Calculations on the reaction RuO4 → RuO3* + O* at a full inhibitor layer of isopropanol (bound by iPrOH → C3H7O* + ½ H2; 5.0 per nm²), less one molecule per cell, on pristine TiN(100) (1.78 nm² cell, gas at 10 Pa) with transition-state theory on r2SCAN+rVV10 (remark: not checked against measurements; from a constrained structure, not a true saddle; other bonds change too; with estimated vibrations) yield a log10 of the reverse rate constant in s⁻¹ at 250 °C of 11.4.
With transition-state theory on optB88-vdW//r2SCAN+rVV10, we obtain for the reaction [C2H5O]* + MoOCl4 → Cl* + [C2H5O]MoOCl3 at a full inhibitor layer of ethanol (bound by EtOH + OH* → C2H5O* + H2O; 5.4 per nm²), less one molecule per cell, on a-Al2O3 with an OH site density of 7.2 sites/nm² (1.11 nm² cell, gas at 10 Pa) (remark: not checked against measurements; an unconfirmed saddle; in the adsorbed product the ligand only bridges to the surface; one patch of a glass that a learned potential made; the slab has a lower form; with estimated vibrations) a log10 of the reverse rate constant in s⁻¹ at 400 °C of 11.0.
Calculations on the reaction HfCp(NMe2)3 → C11H22HfN3* + H* (by C-H scission; HfCp(NMe2)3 = (cyclopentadienyl)tris(dimethylamido)hafnium) at a full inhibitor layer of 1,3-dimethylimidazol-2-ylidene (bound by IMe → C5H7N2* + ½ H2; 3.4 per nm²), less one molecule per cell, on clean W(110) surface (1.48 nm² cell, gas at 10 Pa) with transition-state theory on optB88-vdW//r2SCAN+rVV10 (remark: not checked against measurements; with estimated vibrations) yield a log10 of the reverse rate constant in s⁻¹ at 250 °C of 2.7 and a log10 of the reactive sticking coefficient at 250 °C of -4.9.
Calculations on the reaction O-H* + Hf(NMe2)4 → O-Hf(NMe2)3* + HNMe2 (Hf(NMe2)4 = tetrakis(dimethylamido)hafnium) at a full inhibitor layer of methanethiol (bound by MeSH + OH* → CH3S* + H2O; 3.3 per nm²) on a-HfO2 with an OH site density of 6.7 sites/nm² (1.19 nm² cell, gas at 10 Pa) with transition-state theory on optB88-vdW//r2SCAN+rVV10 (remark: not checked against measurements; from a constrained structure, not a true saddle; one patch of a glass that a learned potential made; with estimated vibrations) yield a log10 of the reverse rate constant in s⁻¹ at 250 °C of 12.4 and a log10 of the reactive sticking coefficient at 250 °C of 0.0.
Calculations on the reaction Ru(EtCp)(NC4H4) → C11H12NRu* + H* (by C-H scission; Ru(EtCp)(NC4H4) = (ethylcyclopentadienyl)(pyrrolyl)ruthenium) on bare TiSi2 (C54) (001) (1.57 nm² cell, gas at 10 Pa) with transition-state theory on optB88-vdW//r2SCAN+rVV10 (remark: r2SCAN+rVV10 missed its lab check on sticking probabilities; its electronic state is in doubt; other bonds change too; the slab has a lower form) yield a log10 of the reverse rate constant in s⁻¹ at 250 °C of 9.5.
Calculations on the reaction C11H19O2* + H2 → Hthd + H* at a full inhibitor layer of 2,2,6,6-tetramethyl-3,5-heptanedione (enol) (bound by Hthd + NH2* → C11H19O2* + NH3; 1.7 per nm²) on a-Si3N4 slab terminated by NH2 (4.3 nm⁻²) and NH (4.3 nm⁻²) (1.16 nm² cell, gas at 10 Pa) with transition-state theory on ωB97M-V//r2SCAN+rVV10 (remark: r2SCAN+rVV10 missed its lab check on layers' densities and losses; crowded by its periodic images; its edge-sharing tetrahedra may be unusually reactive; one patch of a glass that a learned potential made; the slab has a lower form) yield a log10 of the reverse rate constant in s⁻¹ at 250 °C of -2.7 and a log10 of the reactive sticking coefficient at 250 °C of -24.0.
Calculations on the reaction MoO2Br2 → MoO2Br* + Br* on clean Pt(111) surface (1.07 nm² cell, gas at 10 Pa) with transition-state theory on optB88-vdW//r2SCAN+rVV10 (remark: r2SCAN+rVV10 missed its lab check on sticking probabilities; its electronic state is in doubt) yield a log10 of the reverse rate constant in s⁻¹ at 250 °C of 2.3.
With transition-state theory on optB88-vdW//r2SCAN+rVV10, we obtain for the reaction [C4H9N]H* + RuO4 → [C4H9N]ORuO2(OH)* at a full inhibitor layer of butylamine (bound by BuNH2 → C4H10N* + ½ H2; 6.1 per nm²) on bare Cu(111) (1.48 nm² cell, gas at 10 Pa) (remark: not checked against measurements; an unconfirmed saddle; with estimated vibrations) a log10 of the reverse rate constant in s⁻¹ at 250 °C of -0.7 and a log10 of the reactive sticking coefficient at 250 °C of -8.1.
With transition-state theory on optB88-vdW//r2SCAN+rVV10, we obtain for the reaction HfCp(NMe2)3 → C11H22HfN3* + H* (by C-H scission; HfCp(NMe2)3 = (cyclopentadienyl)tris(dimethylamido)hafnium) at a full inhibitor layer of ethanethiol (bound by EtSH → C2H5S* + ½ H2; 6.3 per nm²) on clean Ru(0001) surface (1.57 nm² cell, gas at 10 Pa) (remark: not checked against measurements; a product has no bond to the surface, and might desorb; an unconfirmed saddle; with estimated vibrations) a log10 of the reverse rate constant in s⁻¹ at 250 °C of -0.9.
Calculations on the reaction MoO2Cl2 → MoOCl2* + O* at a full inhibitor layer of butanal (bound by butanal → C4H7O* + ½ H2; 5.9 per nm²), less one molecule per cell, on clean Mo(110) surface (1.54 nm² cell, gas at 10 Pa) with transition-state theory on r2SCAN+rVV10 (remark: not checked against measurements; a higher saddle may lie on the way; the inhibitors move aside, over an unknown barrier; with estimated vibrations) yield a log10 of the reverse rate constant in s⁻¹ at 400 °C of 7.9 and a log10 of the reactive sticking coefficient at 400 °C of 0.0.
Calculations on the reaction O-H* + Ru(EtCp)(dmpd) → O-Ru(EtCp)* + Hdmpd (Ru(EtCp)(dmpd) = (2,4-dimethylpentadienyl)(ethylcyclopentadienyl)ruthenium) on Cu2O(100) with bridging OH at an areal density of 5.6/nm², standing in for copper's native oxide (1.43 nm² cell, gas at 10 Pa) with transition-state theory on rev-vdW-DF2//r2SCAN+rVV10 (remark: this method missed its lab check on sticking probabilities; the saddle may be that of another motion) yield a log10 of the reverse rate constant in s⁻¹ at 250 °C of 8.1 and a log10 of the reactive sticking coefficient at 250 °C of -9.7.
Calculations on the reaction O-H* + Hf(NMe2)4 → O-Hf(NMe2)3* + HNMe2 (Hf(NMe2)4 = tetrakis(dimethylamido)hafnium) at a full inhibitor layer of 1,2,4-triazole (bound by triazole + OH* → C2H2N3* + H2O; 3.4 per nm²), less one molecule per cell, on a-SiO2 with an OH site density of 4.1 sites/nm² (1.45 nm² cell, gas at 10 Pa) with transition-state theory on rev-vdW-DF2//r2SCAN+rVV10 (remark: not checked against measurements; from a constrained structure, not a true saddle; one patch of a glass that a learned potential made; the slab has a lower form; with estimated vibrations) yield a log10 of the reverse rate constant in s⁻¹ at 250 °C of 12.1 and a log10 of the reactive sticking coefficient at 250 °C of 0.0.